First-principles data

Within r²SCAN+U, LiCo2F6 [P42nm] is found to have a me* of 36.00 m_e.
Within r²SCAN+rVV10, C₁₂H₈CdCl₂N₂ [C2/c, no. 15] is found to have a me* of 2.30 m_e.
C₂₂H₂₈MgN₂O₁₀ [P1̄, no. 2] was studied in r²SCAN+rVV10, where its me* equals 9.90 m_e.
Within DFT (r2SCAN), Ga(IO₃)₃ [P6₃, no. 173] is found to have a me* of 0.99 m_e.
Within r²SCAN+rVV10, C6H8N4O6S2 [C2/c] is found to have a me* of 8.50 m_e.
Within DFT (r2SCAN), BaSr2F7 [C2/m] is found to have a me* of 36.00 m_e.
Rb₂PtBrCl₃ [Amm2, no. 38] was studied in r²SCAN+rVV10, where its me* equals 0.90 m_e.
Within r²SCAN+rVV10, Sr₂MgAsP [Cmc2₁, no. 36] is found to have a me* of 0.39 m_e.